compound & space group & system & theory & remark & result \\
\hline
Ru4SnSi3 & R3 & - & GW (G₀W₀@PBEsol) & doubtful: the step to a band edge, which was taken from another method's bands, may not hold here & calculated band gap 0.15 eV \\
AlZrCN & #123 & -1.5% equibiaxial strain in (001) & DFT (PBEsol) & without LO-TO splitting & highest zone-center phonon frequency 596 cm⁻¹ \\
Al3As2Sb & Imm2 & - & DFT (PBE) & - & transverse speed of sound in a polycrystal 3.050 km/s; elastic Debye temperature 342.1 K \\
PtCoB2 & #119 & - & DFT (PBE) & - & formation energy -0.09 eV per atom \\
Ag2Cu3NiSn2 & #6 & - & DFT (PBE) & - & lattice constant a 5.675 Å; lattice constant b 4.441 Å; lattice constant c 5.784 Å; density 9.098 g/cm³; mean distance to the nearest neighbour 2.701 Å; β of the conventional cell 118.4 ° \\
ordered Na0.5Li0.5FeP & #99 & +1% biaxial strain in (001), no Poisson relaxation & SCAN & - & density of states within about 0.2 eV of the Fermi level 0.393 states/eV per atom \\
ordered Cd0.2Mg0.8O & #119 & -0.8% equibiaxial strain in (001) & r2SCAN meta-GGA & - & mean electron effective mass 0.41 electron masses \\
K2BaGeO4 & #82 & - & DFT (PBEsol) & - & shear modulus (Hill average) 6.91 GPa; Young's modulus (Hill average) 19.60 GPa; Poisson's ratio (Hill average) 0.418; longitudinal speed of sound in a polycrystal 3.663 km/s; transverse speed of sound in a polycrystal 1.372 km/s \\